Q: What does r2SCAN give for triclinic AgCdLiS2Se2Si (space group P1, No. 1)?
A: The onset energy of strong light absorption (abs. coeff. 10/μm) is 3.170 eV, the reflectance at 589 nm is 20.46 %, the refractive index at 589 nm is 2.651, the extinction coefficient k at 589 nm is 0.032, the refractive index at 193 nm is 2.225 and the extinction coefficient k at 193 nm is 1.345.

Q: What does HSE06 give for β-zinc pyrovanadate?
A: The onset energy of strong light absorption (abs. coeff. 10/μm) is 3.716 eV, the reflectance at 589 nm is 15.41 %, the refractive index at 589 nm is 2.293, the extinction coefficient k at 589 nm is 0.000, the refractive index at 193 nm is 2.357 and the extinction coefficient k at 193 nm is 1.206.

Q: What does HSE06 give for SrScAgTe2Se (space group Cmc21)?
A: The onset energy of strong light absorption (abs. coeff. 10/μm) is 2.275 eV, the reflectance at 589 nm is 30.40 %, the refractive index at 589 nm is 3.437, the extinction coefficient k at 589 nm is 0.254, the refractive index at 193 nm is 1.839 and the extinction coefficient k at 193 nm is 1.901.

Task: estimate the PBEsol result for orthorhombic GeIn2N4Zn (space group Fmm2, No. 42).
Answer: onset energy of strong light absorption (abs. coeff. 10/μm) 2.280 eV, reflectance at 589 nm 22.48 %, refractive index at 589 nm 2.745, extinction coefficient k at 589 nm 0.373, refractive index at 193 nm 2.276 and extinction coefficient k at 193 nm 1.210

Task: estimate the DSH result for monoclinic BaIn2O4 (space group P21/m, No. 11).
Answer: onset energy of strong light absorption (abs. coeff. 10/μm) 5.707 eV, reflectance at 589 nm 8.809 %, refractive index at 589 nm 1.844, extinction coefficient k at 589 nm 0.000, refractive index at 193 nm 2.205 and extinction coefficient k at 193 nm 0.300

Q: What does HSE03 give for RhPS (space group P213)?
A: The onset energy of strong light absorption (abs. coeff. 10/μm) is 2.443 eV, the reflectance at 589 nm is 41.80 %, the refractive index at 589 nm is 4.658, the extinction coefficient k at 589 nm is 0.002, the refractive index at 193 nm is 2.130 and the extinction coefficient k at 193 nm is 2.217.

Q: What does r2SCAN give for the neutral O vacancy (next to 1 Bi and 1 Sc) in triclinic BiO3Sc (space group P-1, No. 2) (30-atom supercell)?
A: The onset energy of strong light absorption (abs. coeff. 10/μm) is 1.685 eV, the reflectance at 589 nm is 17.91 %, the refractive index at 589 nm is 2.313, the extinction coefficient k at 589 nm is 0.543, the refractive index at 193 nm is 2.233 and the extinction coefficient k at 193 nm is 1.604.

Task: estimate the M08-HX result for Ag2B2TeSe3 (space group P1).
Answer: onset energy of strong light absorption (abs. coeff. 10/μm) 4.916 eV, reflectance at 589 nm 19.59 %, refractive index at 589 nm 2.588, extinction coefficient k at 589 nm 0.000, refractive index at 193 nm 3.385 and extinction coefficient k at 193 nm 1.823